Hᵢ-As(Si) in α-quartz SiO₂ (P3₂21) (charge -1, spin 1/2, about C1 symmetry, nucleus: O with 1 H at 0.97 Å and 1 Si at 1.60 Å, 3.01 Å from the atom with the most spin) was studied in r²SCAN on HSE06 geometries (remark: this charge is never the stable one), where its C_Q(¹⁷O) equals -7.17 MHz and its net spin within the atom's Voronoi cell equals 0.018 electrons.

Hᵢ-Si(Hf) in monoclinic HfO₂ (P2₁/c) (charge 0, spin 1/2, about C1 symmetry, nucleus: O with 3 Hf at 2.10 to 2.18 Å, 2.55 Å from the atom with the most spin) was studied in r²SCAN on HSE06 geometries (remark: this charge is never the stable one), where its C_Q(¹⁷O) equals 0.94 MHz and its net spin within the atom's Voronoi cell equals 0.038 electrons.

Within r²SCAN on HSE06 geometries, the Sb(Al) defect in corundum (Al₂O₃) (charge -3, spin 1/2, about C1 symmetry, nucleus: O with 3 Al at 1.78 to 1.86 Å and 1 Sb at 2.34 Å, 2.34 Å from the atom with the most spin) (remark: this charge is never the stable one) is found to have a C_Q(¹⁷O) of 3.53 MHz and a net spin within the atom's Voronoi cell of 0.110 electrons.